When gaseous TiCp2Cl2 (name: dichlorobis(cyclopentadienyl)titanium) is calculated with ωB97X-D3(BJ), the angle subtended at Ti by the centres of the cyclopentadienyl rings is 132 deg.